{"compound": "amorphous Ta₀.₈₄Hf₀.₁₆O₂.₄₂", "method": "r2SCAN+rVV10", "remark": "a learned potential made the glass", "mean Born charge (Hf) [e]": 5.30, "mean Born charge (O) [e]": -2.52, "mean Born charge (Ta) [e]": 6.23}